DFT results

crystal & symmetry & case & theory & remark & distance between the Ru-Ru neighbours that the load stretches most (at 0% tensile strain) [Å] & distance between the Ru-Ru neighbours that the load stretches most (at 1% tensile strain) [Å] & distance between the Ru-Ru neighbours that the load stretches most (at 2.5% tensile strain) [Å] & distance between the Ru-Ru neighbours that the load stretches most (at 5% tensile strain) [Å] & distance between the Ru-Ru neighbours that the load stretches most (at 7.5% tensile strain) [Å] & distance between the Ru-Ru neighbours that the load stretches most (at 10% tensile strain) [Å] \\
\hline
Ru & #194 & ordered alloy with beryllium at a site fraction x = 1/16 on the ruthenium sublattice, neutral Ru15Be cell of symmetry P-6m2, in tension along [0001], other stresses relaxed & r2SCAN meta-GGA & run without spin, though a magnetic state lies lower at the highest stress & 2.623 & 2.638 & 2.662 & 2.707 & 2.769 & 2.889 \\